Computed values

Sn2InZn2 (P4/mbm) was studied in DFT (r2SCAN), where its average volume per atom equals 22.1 Å3/atom. Y4PS3 (I4/mmm) was studied in DFT (r2SCAN), where its average volume per atom equals 21.6 Å3/atom. Within DFT (r2SCAN), MnNdSi (P4/nmm) is found to have an average volume per atom of 21.0 Å3/atom. Within DFT (r2SCAN), Ag4BaS3 (Cmcm) is found to have an average volume per atom of 22.2 Å3/atom. Within DFT (r2SCAN), FeZr3Hf3Te2 (P-62m) is found to have an average volume per atom of 20.9 Å3/atom. WGaBa2O6 (R-3m) was studied in r2SCAN+U, where its average volume per atom equals 13.7 Å3/atom. Within DFT (r2SCAN), SnCuPd4 (C2/m) is found to have an average volume per atom of 15.2 Å3/atom. ScCa2SbO6 (C2/m) was studied in DFT (r2SCAN), where its average volume per atom equals 12.3 Å3/atom.